{"formula": "Y2Sc2Si2N", "sg": "I4/mmm", "case": "on the lattice of Y2Sc2Ge2N", "xc": "AM05", "near-Fermi-level density of states (DOS, window half-width ≈ 0.2 eV) [states/eV per atom]": 0.799}
{"formula": "Mo3Ru", "sg": "Immm", "xc": "r2SCAN", "near-Fermi-level density of states (DOS, window half-width ≈ 0.2 eV) [states/eV per atom]": 0.885, "Fermi-surface average of v_F [10⁵ m/s]": 4.401, "direction-averaged Drude plasma frequency [eV]": 6.201, "orientationally averaged ρλ figure of merit [10⁻¹⁶ Ω m²]": 7.070}
{"formula": "Mg2Si", "sg": "P4/nmm", "xc": "HSE12s", "near-Fermi-level density of states (DOS, window half-width ≈ 0.2 eV) [states/eV per atom]": 0.231}
{"formula": "Heusler LiRhGa2", "xc": "MS2", "near-Fermi-level density of states (DOS, window half-width ≈ 0.2 eV) [states/eV per atom]": 0.361, "Fermi-surface average of v_F [10⁵ m/s]": 8.647}